First-principles data

According to WC, NbZr3C2N2 (R-3m) has an electronic density of states near the Fermi level (within about 0.4 eV) of 0.313 states/eV per atom. At the r²SCAN level, Ru8VTa5Sc2 (I4/mmm) shows an electronic density of states near the Fermi level (within about 0.4 eV) of 0.629 states/eV per atom, a spin polarization around the Fermi energy of 29.98 %, a largest local magnetic moment (spin contribution) of 1.857 Bohr magnetons and a mixing energy relative to ScV3Ru4 and ScTa3Ru4 in the P4/mmm structure of -27.55 meV atom⁻¹. At the optB88-vdW level, CrMnRuSb (F-43m) shows an electronic density of states near the Fermi level (within about 0.4 eV) of 1.522 states/eV per atom, a spin polarization around the Fermi energy of -2.45 % and a largest local magnetic moment (spin contribution) of 3.147 Bohr magnetons. At the HISS level, a neutral Ge-on-Y antisite in YGe (C2/c) (32-atom cell) shows an electronic density of states near the Fermi level (within about 0.4 eV) of 0.406 states/eV per atom. At the r²SCAN+D3(BJ) level, a neutral Zr_i center in TiZrHfTe6 (P3m1) (36-atom host supercell) shows an electronic density of states near the Fermi level (within about 0.4 eV) of 0.433 states/eV per atom. At the r²SCAN level, a neutral V_Zr center (17-fold site) in Zr5Sb3S (P-31m) (54-atom host supercell) shows an electronic density of states near the Fermi level (within about 0.4 eV) of 0.534 states/eV per atom. At the OFR2 level, In5La3 (Cmcm) shows an electronic density of states near the Fermi level (within about 0.4 eV) of 0.737 states/eV per atom. At the r²SCAN+D3(BJ)-ATM+SOC level, SnPtLu (P31m) shows an electronic density of states near the Fermi level (within about 0.4 eV) of 0.326 states/eV per atom. At the r²SCAN level, MgCu2Zn10 (P-1) shows an electronic density of states near the Fermi level (within about 0.4 eV) of 0.264 states/eV per atom. At the GGA-PBEsol level, Ga substituting for As (4-fold site) in Sr2MgRh4As3 (C222) (1 in 9) shows an electronic density of states near the Fermi level (within about 0.4 eV) of 0.549 states/eV per atom. At the GGA-PBEsol level, a neutral V_Ni center (7-fold site) in Ni3ZrGe2 (P6_3/mmc) (36-atom host supercell) shows an electronic density of states near the Fermi level (within about 0.4 eV) of 0.641 states/eV per atom. At the r²SCAN level, a neutral V_Sc center in CoIrSc2 (P4/mmm) (32-atom host supercell) shows an electronic density of states near the Fermi level (within about 0.4 eV) of 0.563 states/eV per atom, a spin polarization around the Fermi energy of -29.71 % and a largest local magnetic moment (spin contribution) of 1.261 Bohr magnetons. According to HSE06+D3(BJ), a Rh_Ta center in tantalum disulphide (R-3m) (1 in every 8 substituted) has an electronic density of states near the Fermi level (within about 0.4 eV) of 0.291 states/eV per atom. According to r²SCAN, CsCl-type NpAs (Pm-3m) has an electronic density of states near the Fermi level (within about 0.4 eV) of 0.919 states/eV per atom, a spin polarization around the Fermi energy of 91.68 % and a largest local magnetic moment (spin contribution) of 3.758 Bohr magnetons. Experiment gives NpAs (NaCl type, Fm-3m) an ordered moment of 2.5 μB (single crystal, for Np, field-induced ferromagnetic state at 50 kOe, neutron diffraction). According to HSE, Zr6SiSb2 (P31m) (remark: doubtful: the average over energy may be far from the value at the Fermi level itself, and can even change the other way) has an electronic density of states near the Fermi level (within about 0.4 eV) of 0.394 states/eV per atom. At the r²SCAN-L level, Al8CuMoTa (Cm) shows an electronic density of states near the Fermi level (within about 0.4 eV) of 0.244 states/eV per atom. At the r²SCAN+SOC level, Rh2Ta (I4_1/amd) shows an electronic density of states near the Fermi level (within about 0.4 eV) of 0.529 states/eV per atom. At the HSE level, SnIn2GeTe4 (P2/m) shows an electronic density of states near the Fermi level (within about 0.4 eV) of 0.348 states/eV per atom. According to r²SCAN, a neutral Ta_Mo center in MoNb6TaC4 (P3m1) (48-atom host supercell) has an electronic density of states near the Fermi level (within about 0.4 eV) of 0.391 states/eV per atom. According to r²SCAN+SOC, a neutral Cu_Pt center (next to 4 Hf and 8 Pt) in CuPt6Hf (P4/mmm) (32-atom host supercell) has an electronic density of states near the Fermi level (within about 0.4 eV) of 0.720 states/eV per atom. According to rVV10, a Cl_S center (site 3 of 5) in Hf3S5Te (P3m1) (1 in every 20 substituted) has an electronic density of states near the Fermi level (within about 0.4 eV) of 0.291 states/eV per atom. At the r²SCAN+SOC level, an In_Ti center in A15 AuTi3 (1 in every 24 substituted) shows an electronic density of states near the Fermi level (within about 0.4 eV) of 1.005 states/eV per atom. According to GGA-PBEsol, an O_N center (site 1 of 3) in V2Ta3N5 (P-6m2) (1 in every 20 substituted) has an electronic density of states near the Fermi level (within about 0.4 eV) of 0.130 states/eV per atom. According to GGA-PBEsol, a Sn_V center in CV2 (P-3m1) (x_Sn = 8.33%) (remark: doubtful: the average over energy may be far from the value at the Fermi level itself, and can even change the other way) has an electronic density of states near the Fermi level (within about 0.4 eV) of 0.618 states/eV per atom. According to EV93, a neutral V_Y center (site 1 of 2) in ZnY6Se5 (C2/m) (36-atom host supercell) has an electronic density of states near the Fermi level (within about 0.4 eV) of 0.382 states/eV per atom. At the TM level, an In_Nb center (7-fold site) in Nb3B4 (C2/m) (1 in every 15 substituted) shows an electronic density of states near the Fermi level (within about 0.4 eV) of 0.277 states/eV per atom. According to HSE, S substituting for As in In5N2PAs2 (Cm) (1 in 6) has an electronic density of states near the Fermi level (within about 0.4 eV) of 0.089 states/eV per atom. At the r²SCAN level, a neutral V_Bi center (8-fold site) in Bi3Ca4Ba2F2 (I4/mmm) (33-atom host supercell) shows an electronic density of states near the Fermi level (within about 0.4 eV) of 0.586 states/eV per atom. At the TM level, a Zr_Y center (next to 3 As and 3 Te) in Y3AsTe2 (P-3m1) (1 in every 12 substituted) shows an electronic density of states near the Fermi level (within about 0.4 eV) of 0.526 states/eV per atom. According to LDA, a neutral Ni interstitial in SrMg11Ni (P-1) (26-atom cell) has an electronic density of states near the Fermi level (within about 0.4 eV) of 0.496 states/eV per atom. At the r²SCAN level, a neutral V_O center (next to 2 Nb) in Nb3Ca2O8 (C2/m) (26-atom host supercell) shows an electronic density of states near the Fermi level (within about 0.4 eV) of 0.215 states/eV per atom. At the r²SCAN level, a neutral Si vacancy (next to 3 Mo, 5 Si and 2 Ta) in Ta2MoGe2Si4 (C2) (27-atom cell) shows an electronic density of states near the Fermi level (within about 0.4 eV) of 0.320 states/eV per atom.